Computed values

| compound | space group | system | method | result |
|---|---|---|---|---|
| CuAu-ordered GaInP$_{2}$ | P-4m2 | (001) plane strained biaxially by +3%, remaining dimensions unchanged | GFN1-xTB (tight binding) | E(ε) − E(0) 19.87 meV atom⁻¹; average in-plane stress (σ$_{xx}$ + σ$_{yy}$)/2 (tensile > 0) 4.109 GPa |
| CoNiAl2 | P4/mmm | - | PET-OMat-S (machine-learned potential) | excess enthalpy over a mechanical mixture of Pm-3m NiAl and Pm-3m CoAl 16.55 meV atom⁻¹ |